DFT results

| Formula | Space group | System | Theory | Remark | Isotropic component of the ⁹¹Zr hyperfine tensor [MHz] |
|---|---|---|---|---|---|
| m-ZrO2 | - | F-La pair (F_{O}–La_{Zr}), charge +1, spin 1/2, on the O site with 3 Zr at a mean 2.09 Å, about C1 symmetry, nucleus: Zr with 7 O at 2.03 to 2.32 Å, 3.95 Å from the atom with the most spin | r²SCAN on HSE06 geometries | a lower, rearranged state exists; the isotropic part is numerically unsure by about 3 MHz; the isotropic part lacks core polarization; in a test radical the isotropic part was over 25% off the all-electron value | -4.63 |
| hafnium zirconium oxide (HfZrO4) | #7 | La-Mg pair (La_{Hf}–Mg_{Hf}), polar orthorhombic phase, Hf and Zr in alternate (001) planes, charge 0, spin 1/2, about C1 symmetry, nucleus: Zr with 7 O at 2.05 to 2.27 Å, 2.09 Å from the atom with the most spin | r²SCAN on HSE06 geometries | a lower, rearranged state exists; the isotropic part is numerically unsure by about 3 MHz; the isotropic part lacks core polarization; in a test radical the isotropic part was over 25% off the all-electron value | 12.8 |